Q: What does DFT (PBEsol) give for Pd substituting for Ru in NbRu2Al (Fm-3m) (1 in 16)?
A: The ΔE_sub is 0.8 eV.

Task: estimate the PET-OMAD-S (machine-learned potential) result for the Li_Mg defect in Mg2Pt9Sb (P4/mmm, No. 123) (1 out of 8).
Answer: ΔE_sub 0.8 eV

Task: estimate the r2SCAN+D3(BJ) result for the As_Se defect (site 1 of 3) in TaSn2S3Se3 (P3m1, No. 156) (1 out of 12).
Answer: ΔE_sub 1.6 eV

Q: What does SevenNet-0 (machine-learned potential) give for the Cl_S defect (site 1 of 2) in BaSr2S3 (Immm, No. 71) (1 out of 15)?
A: The ΔE_sub is -0.6 eV.

Task: estimate the r2SCAN meta-GGA result for the Re_Mn defect in a sheet of MgMn2O8 (1 out of 6) (remark: doubtful).
Answer: ΔE_sub -3.0 eV

Task: estimate the SevenNet-0 (machine-learned potential) result for Zn substituting for Cu in Cu2HgSnS2Te2 (C2) (1 in 8).
Answer: ΔE_sub -0.7 eV

Task: estimate the PET-OMat-S (machine-learned potential) result for the Zn_Cu defect in Y3Cu4Si4 (C2/m, No. 12) (1 out of 12).
Answer: ΔE_sub 0.1 eV

Q: What does BEEF-vdW give for the Co_Ni defect in Rb3NiO2 (P42/mnm, No. 136) (1 out of 4) (remark: doubtful: it includes the strain energy of another functional's geometry)?
A: The ΔE_sub is -0.2 eV.

Task: estimate the TM result for the Sb_Si defect in SrSiO3 (Pna21, No. 33) (1 out of 8) (remark: doubtful: it includes the strain energy of another functional's geometry).
Answer: ΔE_sub 6.0 eV

Task: estimate the BEEF-vdW result for the Ir_Ru defect in La5Ru2 (P-1, No. 2) (1 out of 8) (remark: doubtful: it includes the strain energy of another functional's geometry).
Answer: ΔE_sub -1.0 eV

Q: What does PET-MAD-S 1.6 (machine-learned potential) give for the Ag_Cu defect in stannite Cu2ZnGeTe4 (1 out of 8)?
A: The ΔE_sub is 0.2 eV.

Q: What does PET-OMat-S (machine-learned potential) give for the Bi_Sn defect in Rh3Sn (I4/mmm, No. 139) (1 out of 8)?
A: The ΔE_sub is 1.4 eV.

Task: estimate the HSE06 hybrid DFT result for W substituting for Ag in Ag (Fm-3m) (1 in 27) (remark: doubtful).
Answer: ΔE_sub 4.5 eV

Q: What does PET-OMat-S (machine-learned potential) give for the Si_Ga defect (site 2 of 3) in Sr2Pt3AuGa4 (C222, No. 21) (1 out of 12)?
A: The ΔE_sub is 0.0 eV.

Task: estimate the DFT (PBEsol) result for Sn substituting for In (next to 3 As and 1 P) in In4Ga2PAs5 (C2) (1 in 12) (remark: doubtful).
Answer: ΔE_sub 0.6 eV

Task: estimate the r2SCAN+rVV10 result for the Ca_K defect in Rb2KNbO4 (I-42m, No. 121) (1 out of 4).
Answer: ΔE_sub 0.0 eV

Task: estimate the r2SCAN meta-GGA result for the Sn_Nb defect in Heusler NbCo2Al (Fm-3m, No. 225) (1 out of 8).
Answer: ΔE_sub 1.6 eV

Task: estimate the vdW-DF2 result for the Rh_Ti defect in Ti3Se4 (P63/m, No. 176) (1 out of 12) (remark: doubtful: it includes the strain energy of another functional's geometry).
Answer: ΔE_sub 2.2 eV

Q: What does vdW-DF3-opt2 give for Hf substituting for Cu in Ba2CuO3 (Immm) (1 in 5) (remark: doubtful: it includes the strain energy of another functional's geometry)?
A: The ΔE_sub is -4.7 eV.

Q: What does r2SCAN meta-GGA give for the Sn_As defect in Na4CdAs2 (R-3m, No. 166) (1 out of 14)?
A: The ΔE_sub is 1.9 eV.

Task: estimate the DFT (PBEsol) result for the Pd_Bi defect in Bi2O2Te (I4/mmm, No. 139) (1 out of 10).
Answer: ΔE_sub 1.5 eV

Task: estimate the PET-OMat-S (machine-learned potential) result for the Sn_As defect in thortveitite-type Ca2As2O7 (1 out of 6).
Answer: ΔE_sub 1.8 eV

Task: estimate the r2SCAN meta-GGA result for the Ta_Ir defect in CrIr3 (Pm-3m, No. 221) (1 out of 24).
Answer: ΔE_sub -0.4 eV

Task: estimate the rVV10 result for the Si_Sb defect (site 2 of 3) in SbS (P-3m1, No. 164) (1 out of 24).
Answer: ΔE_sub 0.4 eV

Task: estimate the SG4 result for the W_Ti defect in Zr2TiC3 (I4/mmm, No. 139) (1 out of 5).
Answer: ΔE_sub 1.0 eV

Task: estimate the HSE06 hybrid DFT result for Ga substituting for Ge (site 2 of 2) in SnGe2Si5 (Pmm2) (1 in 8) (remark: doubtful: it includes the strain energy of another functional's geometry).
Answer: ΔE_sub 0.7 eV

Q: What does DFT (PBEsol) give for a vanadium dopant on a Ta site in TaW2Mo3 (P4/mmm, No. 123) (1 out of 4)?
A: The ΔE_sub is 0.3 eV.

Task: estimate the DFT (PBEsol) result for the Ga_Si defect in NiSi (Pmmn, No. 59) (1 out of 16).
Answer: ΔE_sub 0.2 eV

Q: What does HSE06 hybrid DFT give for the P_N defect in ThCdNAs (R-3m, No. 166) (1 out of 8) (remark: doubtful: it includes the strain energy of another functional's geometry)?
A: The ΔE_sub is 1.9 eV.

Q: What does r2SCAN meta-GGA give for the Ba_Nb defect in δ′-NbN (1 out of 24)?
A: The ΔE_sub is 6.1 eV.

Task: estimate the HSE06 hybrid DFT result for P substituting for S (next to 4 Cd) in MgCd4S2Se3 (Cm) (1 in 6).
Answer: ΔE_sub 2.8 eV

Task: estimate the r2SCAN+rVV10 result for the P_O defect (next to 2 Ge) in Ba2CuGe2O7 (P-421m, No. 113) (1 out of 28).
Answer: ΔE_sub 5.7 eV